DFT results

When an O atom (bonded to 1 In and 2 Ga; 3.88 Å from the defect) at interstitial H (charge -1; as a hydroxyl; nearest metals Ga at 2.5 Å, In at 2.7 Å, In at 2.8 Å, In at 3.2 Å and Ga at 3.2 Å) in amorphous In-Ga-Zn oxide (In:Ga:Zn = 1:4:1) is calculated with DFT-r2SCAN (remark: not checked against measurements; a learned potential made the glass; metals trap two of the electrons, and in HSE06 such forms are almost never as stable as charge +1; without the cell's charged background, about 0.2 eV higher per unit of positive charge; with the core hole its sign may differ), the O 1s binding energy shift in the initial-state approximation, relative to the O mean in the pristine film is -0.10 eV and the initial-state oxygen 1s core-electron binding energy minus that of the same atom without the defect is -0.20 eV.
We ran DFT-r2SCAN on an O atom (bonded to 2 Ga and 1 Zn; 2.68 Å from the defect) at an O vacancy holding two H (charge 0; as two H on metals; the missing O was bonded to 3 Ga; nearest metals Ga at 1.7 Å, Ga at 1.9 Å, Ga at 2.3 Å, Ga at 3.3 Å and Ga at 3.4 Å) in a-Ga-Zn-O (cation ratio Ga:Zn = 5:1) (remark: not checked against measurements; a learned potential made the glass; with the core hole its sign may differ) and found that its O 1s binding energy shift in the initial-state approximation, relative to the O mean in the pristine film is 0.29 eV and its initial-state oxygen 1s core-electron binding energy minus that of the same atom without the defect is 0.09 eV.
We ran DFT-r2SCAN on an O atom (bonded to 3 Ga; 3.01 Å from the defect) at an O vacancy (charge 0; the missing O was bonded to 1 Ga and 2 Zn; nearest metals Zn at 1.3 Å, Ga at 1.6 Å, Zn at 1.7 Å, Zn at 3.4 Å and Ga at 3.5 Å) in a-Ga-Zn-O (cation ratio Ga:Zn = 1:2) (remark: not checked against measurements; a learned potential made the glass; with the core hole its sign may differ) and found that its O 1s binding energy shift in the initial-state approximation, relative to the O mean in the pristine film is 0.07 eV and its initial-state oxygen 1s core-electron binding energy minus that of the same atom without the defect is -0.08 eV.
We ran DFT-r2SCAN on an O atom (bonded to 2 In and 1 Ga; to 2 In, 1 Ga and 1 Zn without the defect; 3.51 Å from the defect) at interstitial H (charge +1; as a hydroxyl; nearest metals Zn at 2.4 Å, Ga at 2.5 Å, Zn at 2.5 Å, In at 2.9 Å and In at 3.1 Å) in amorphous indium gallium zinc oxide with an atomic ratio of In:Ga:Zn = 3:2:1 (remark: not checked against measurements; a learned potential made the glass; without the cell's charged background, about 0.2 eV higher per unit of positive charge; with the core hole its sign may differ) and found that its O 1s binding energy shift in the initial-state approximation, relative to the O mean in the pristine film is -0.23 eV and its initial-state oxygen 1s core-electron binding energy minus that of the same atom without the defect is -0.32 eV.
When an O atom (bonded to 1 In and 2 Ga; 3.62 Å from the defect) at interstitial H (charge -1; as H on metal; nearest metals Ga at 1.8 Å, In at 2.0 Å, In at 2.1 Å, Ga at 3.0 Å and Ga at 3.6 Å) in a-In-Ga-O (cation ratio In:Ga = 1:2) is calculated with DFT-r2SCAN (remark: not checked against measurements; a learned potential made the glass; usually not the lowest form at this charge; without the cell's charged background, about 0.2 eV higher per unit of positive charge; with the core hole its sign may differ), the O 1s binding energy shift in the initial-state approximation, relative to the O mean in the pristine film is 0.50 eV and the initial-state oxygen 1s core-electron binding energy minus that of the same atom without the defect is 0.06 eV.